According to DD-PBE0 on HSE06 geometries, a missing O atom adjacent to a missing Zr atom in monoclinic zirconium(IV) oxide (charge -3, spin 1/2, on the O site with 3 Zr at a mean 2.09 Å, about C1 symmetry, nucleus: Zr with 6 O at 2.04 to 2.26 Å, with the most spin) (remark: hardly checked against measurements for such a metal; much of the isotropic part may be the PAW potential's error; the isotropic part is numerically unsure by about 3 MHz; the orbital term is left out, and may be large; the isotropic part lacks core polarization) has an isotropic hyperfine parameter a for zirconium-91 of -91.0 MHz.